DFT results

HSE06 predicts that a (11-20) film of PbSnTe2 (about 9 Å thick ({110} on the underlying cubic axes)) has a theoretical band gap of 0.95 eV.
HSE06 predicts that Cs2GeI4 (I4/mmm, No. 139) has a theoretical band gap of 1.48 eV.
HSE06 gives the (10-10) surface of Au2Cu3In (P-62m) (4.2 Å film) a theoretical band gap of 0.00 eV.
HSE12s gives Pd2BaSb2 (P4/nmm, No. 129) a theoretical band gap of 0.00 eV.
PBEsol predicts that Sr2RbCsCl6 (Cmmm, No. 65) has a theoretical band gap of 5.05 eV.
PBEsol+DMFT predicts that Cd6Fe (Cmcm, No. 63) has a theoretical band gap of 0.00 eV.
HSE06 predicts that ZnCuHf(11-20) (P-6m2, No. 187) (6.4 Å film) has a theoretical band gap of 0.00 eV.
HSE06 gives the (010) surface of YPdGa2 (Cmcm) (15.0 Å film) a theoretical band gap of 0.00 eV.
HSE06 predicts that IrSbAs(001) (P21/c, No. 14) (14.7 Å film) has a theoretical band gap of 0.00 eV. When bulk IrSbAs (phase not stated) is measured, the band gap is 0.4 eV (ceramic, approximate thermal gap, sintered sample, data up to 800 K, resistivity versus temperature).
HISS predicts that BiMnCsCl6(11-20) (P312, No. 149) (10.2 Å film) has a theoretical band gap of 4.53 eV.
PBEsol gives Al4CuCo3(110) (P4/mmm, No. 123) (10.0 Å film) a theoretical band gap of 0.00 eV.
HSE06 predicts that Ga2AgPtSr (P4/nmm, No. 129) has a theoretical band gap of 0.00 eV.
HSE06 gives YGe3(100) (Cmcm, No. 63) (10.0 Å film) a theoretical band gap of 0.00 eV.
HSE06 gives Al5Ni2Ta(100) (I4/mmm, No. 139) (9.8 Å film) a theoretical band gap of 0.00 eV.
LDA predicts that SnNiCuAg(010) (P21/m, No. 11) (6.5 Å film) has a theoretical band gap of 0.00 eV.
HISS predicts that the (11-20) surface of RbCoBiCl6 (P312) (13.4 Å film) has a theoretical band gap of 4.87 eV.